formula	case	functional	remark	result
reaction HI* → H* + I* on Ru(0001) precovered with 2.9 tmm per nm²	1.02 nm² cell, tmm: trimethylenemethane	harmonic transition-state theory on optB88-vdW//rev-vdW-DF2	the same calculation in rev-vdW-DF2 missed its lab check on clean surfaces' barriers	log10 kf(200 °C) in s⁻¹ 8.4; log10 kf(300 °C) in s⁻¹ 8.9; log10 kf(400 °C) in s⁻¹ 9.3; lg(k_rev/s⁻¹) at 300 °C, site-normalised, unit coverages -7.5
the reaction BHCl2* → BCl2* + H* on Rh(100)	-	harmonic transition-state theory on optB88-vdW//rev-vdW-DF2	the same calculation in rev-vdW-DF2 missed its lab check on barriers; the saddle is mainly another motion than the bond's breaking; further bonds break past the saddle	log10 kf(200 °C) in s⁻¹ 12.7; log10 kf(300 °C) in s⁻¹ 12.7; log10 kf(400 °C) in s⁻¹ 12.7; lg(k_rev/s⁻¹) at 300 °C, site-normalised, unit coverages 9.8; common logarithm of the reaction probability per molecule striking the surface from the gas at 300 °C 0.0